Computed values

hexagonal In3 Ni1 Rh2 Y3 in No. 189 by HISS → DOS near E_F (about ±0.2 eV) 0.435 states/eV per atom